Simulation summary

1. kesterite-type Cu2ZnSnSe4, (001) plane strained biaxially by +2%: PET-MAD-S 1.6 (machine-learned potential) strain energy per atom 3.555 meV per atom, average in-plane normal stress (+ tensile, − compressive) 1.211 GPa
2. rock-salt TiC in Fm-3m, -1.5% uniaxial strain parallel to [001]: MEAM (force field) strain energy per atom 3.858 meV per atom, stress along the uniaxial loading direction (positive for tension) -7.769 GPa
3. rhombohedral perovskite KNbO3, sheared by +3% between the [11-20] and [1-100] axes: BLYP strain energy per atom 2.327 meV per atom, shear stress τ 1.848 GPa
4. zinc-blende GaSb in F-43m, (110) plane strained biaxially by -3%: PBEsol strain energy per atom 18.07 meV per atom, average in-plane normal stress (+ tensile, − compressive) -3.462 GPa
5. Ba2ScSbO6 in Fm-3m, (001) plane strained biaxially by +0.75%: optB88-vdW strain energy per atom 1.391 meV per atom, average in-plane normal stress (+ tensile, − compressive) 2.040 GPa
6. GeSi3 in P-4m2, -0.75% biaxial strain in the (001) plane: PET-OMAD-S (machine-learned potential) strain energy per atom 0.977 meV per atom, average in-plane normal stress (+ tensile, − compressive) -1.024 GPa
7. ordered Sn0.25Si0.125Ge0.625 in Cm, (001) plane strained biaxially by +1%: GFN1-xTB (tight binding) strain energy per atom 1.676 meV per atom, average in-plane normal stress (+ tensile, − compressive) 1.027 GPa
8. rh-In2O3, (11-20) plane strained biaxially by -0.75%: PBEsol strain energy per atom 1.082 meV per atom, average in-plane normal stress (+ tensile, − compressive) -1.813 GPa
9. In2AlN3 in I-4m2, -0.75% biaxial strain in the (001) plane: r2SCAN-L strain energy per atom 0.993 meV per atom, average in-plane normal stress (+ tensile, − compressive) -1.323 GPa
10. ordered ScTe0.5Se1.5 in P1, (010) in-plane biaxial strain of -4.5%, no out-of-plane cell relaxation: PET-OMat-S (machine-learned potential) strain energy per atom 32.09 meV per atom, average in-plane normal stress (+ tensile, − compressive) -4.880 GPa
11. wurtzite ZnTe in P63mc, sheared by +1.12% between the [0001] and [1-100] axes: r2SCAN strain energy per atom 0.233 meV per atom, shear stress τ 0.235 GPa
12. LaLu3N2Se2F2 in Cm, (010) in-plane biaxial strain of +1%, no out-of-plane cell relaxation: PET-MAD-S 1.6 (machine-learned potential) strain energy per atom 1.888 meV per atom, average in-plane normal stress (+ tensile, − compressive) 1.566 GPa
13. zinc-blende AlSb, under uniaxial strain of -3% in the [111] direction, other dimensions fixed: LDA strain energy per atom 8.970 meV per atom, stress along the uniaxial loading direction (positive for tension) -3.390 GPa
14. AgSO4 in P-1, -3% biaxial strain in the (010) plane: PET-OMAD-S (machine-learned potential) strain energy per atom 2.847 meV per atom, average in-plane normal stress (+ tensile, − compressive) -1.207 GPa
15. Na2MgHgF6 in R3, under uniaxial strain of +1% in the [1-100] direction, other dimensions fixed: LDA strain energy per atom 0.448 meV per atom, stress along the uniaxial loading direction (positive for tension) 1.115 GPa
16. Pb2SnS2Te in P-3m1, +2.4% uniaxial strain along [0001], other dimensions held: PBEsol strain energy per atom 3.458 meV per atom, stress along the uniaxial loading direction (positive for tension) 1.774 GPa
17. CdZn2SeTe2 in P2, +1.2% uniaxial strain parallel to [010]: LDA strain energy per atom 0.744 meV per atom, stress along the uniaxial loading direction (positive for tension) 0.805 GPa
18. SrSnO3 in Imma, sheared by +6.75% between the [001] and [100] axes: MS-B86bl strain energy per atom 11.39 meV per atom, shear stress τ 4.128 GPa
19. Bi2OS2 in P4/nmm, +2.25% shear strain between [001] and [100]: r2SCAN+D3(BJ)+SOC strain energy per atom 0.310 meV per atom, shear stress τ 0.262 GPa
20. BaPbF6 in R-3, sheared by +6.75% between the [1-100] and [0001] axes: PET-MAD-S 1.6 (machine-learned potential) strain energy per atom 3.161 meV per atom, shear stress τ 1.020 GPa
21. CuGa2AsS2 in I-4m2, -1% uniaxial strain parallel to [100]: PET-MAD-S 1.6+D3(BJ) (machine-learned potential) strain energy per atom 0.699 meV per atom, stress along the uniaxial loading direction (positive for tension) -1.083 GPa
22. ordered Sn0.1Ge0.3Si0.6 in Imm2, (100) plane strained biaxially by +3%: PET-MAD-S 1.6 (machine-learned potential) strain energy per atom 19.32 meV per atom, average in-plane normal stress (+ tensile, − compressive) 4.465 GPa
23. CdHgZn2S4 in R3m, under uniaxial strain of -4.5% in the [11-20] direction, other dimensions fixed: PBEsol strain energy per atom 14.29 meV per atom, stress along the uniaxial loading direction (positive for tension) -4.706 GPa
24. α-AgGaO2 in R-3m, +1.5% shear strain between [11-20] and [0001]: PBEsol strain energy per atom 0.138 meV per atom, shear stress τ 0.248 GPa
25. SnGeSi in P-3m1, +1.5% biaxial strain in the (0001) plane: PET-OMAD-S (machine-learned potential) strain energy per atom 4.248 meV per atom, average in-plane normal stress (+ tensile, − compressive) 1.740 GPa
26. wurtzite ZnS, +0.75% uniaxial strain parallel to [1-100]: PET-OMat-S (machine-learned potential) strain energy per atom 0.351 meV per atom, stress along the uniaxial loading direction (positive for tension) 0.733 GPa
27. zinc-blende InSb in F-43m, +1% biaxial strain in the (001) plane: r2SCAN strain energy per atom 1.173 meV per atom, average in-plane normal stress (+ tensile, − compressive) 0.565 GPa
28. NaAg2ScCl6 in R-3, -1% uniaxial strain parallel to [1-100]: r2SCAN strain energy per atom 0.213 meV per atom, stress along the uniaxial loading direction (positive for tension) -0.283 GPa
29. MgGa2Se2Te2 in C2, (100) plane strained biaxially by -1%: BEEF-vdW strain energy per atom 0.968 meV per atom, average in-plane normal stress (+ tensile, − compressive) -0.472 GPa
30. Cu2SiS3 in Cmc21, (001) plane strained biaxially by -2%: r2SCAN strain energy per atom 8.061 meV per atom, average in-plane normal stress (+ tensile, − compressive) -3.776 GPa
31. TiSiC2 in P3m1, -2% uniaxial strain parallel to [0001]: PBEsol strain energy per atom 1.592 meV per atom, stress along the uniaxial loading direction (positive for tension) -1.958 GPa
32. MgGeN2 in R-3m, (10-10) in-plane biaxial strain of +3%, no out-of-plane cell relaxation: PBEsol strain energy per atom 24.01 meV per atom, average in-plane normal stress (+ tensile, − compressive) 12.70 GPa